At the r²SCAN level, Mg3Se2S (space group Immm, no. 71) shows a m_h* (∥ a) of 0.30 m_e, a hole effective mass along the b axis of 1.3 m_e and an effective hole mass along the crystallographic c axis of 31 m_e. At the r²SCAN level, BaPt2In2 (space group I4/mmm, no. 139) shows a calculated band gap E_g of 0.0 eV. At the r²SCAN level, CrAu6Zn2 (space group P-1, no. 2) shows an occupation n_3d per Cr atom of 5.0, a chromium 3d band centre (filled states only, Fermi level at zero) of -1.63 eV, an occupation n_5d per Au atom of 9.8, a gold 5d band centre (filled states only, Fermi level at zero) of -4.76 eV, an occupation n_3d per Zn atom of 10 and a zinc 3d band centre (filled states only, Fermi level at zero) of -7.74 eV. According to r²SCAN, LaCu7Zn5 (space group Imm2, no. 44) has an occupation n_5d per La atom of 2.9, a lanthanum 5d band centre (filled states only, Fermi level at zero) of -2.34 eV, an occupation n_4f per La atom of 0.2, a lanthanum 4f band centre (filled states only, Fermi level at zero) of -2.13 eV, an occupation n_3d per Cu atom of 9.8 and a copper 3d band centre (filled states only, Fermi level at zero) of -3.07 eV. According to r²SCAN, Gd-155 Moessbauer spectrometry of GdY2Mg3ZnGa2 (space group Amm2, no. 38) has a gadolinium isomer shift δ_IS (rel. to source in SmPd3 matrix) of 0.39 mm/s, a quadrupole coupling eQV_zz at the Gd site of 4.92 mm/s, a Gd-site V_zz of 11.2 ×10²¹ V/m² and an EFG asymmetry parameter η at the Gd site of 0.97. At the r²SCAN+U level, BaCo2(PO4)2 (space group P21/c) shows a single-crystal elastic constant C44 of 30.2 GPa, a single-crystal elastic constant C55 of 30.2 GPa, a single-crystal elastic constant C66 of 32.8 GPa, a single-crystal elastic constant C15 of -10.5 GPa, a single-crystal elastic constant C25 of -8.4 GPa and a single-crystal elastic constant C35 of 3.5 GPa. According to r²SCAN+U, PbLaFe2O6 (space group Imm2, no. 44) has a Fe magnetic moment of 3.77 Bohr magnetons. At the r²SCAN level, Y5NbRu6 (space group Immm, no. 71) shows a single-crystal elastic constant C44 of 47.1 GPa, a single-crystal elastic constant C55 of 83.0 GPa and a single-crystal elastic constant C66 of 45.2 GPa.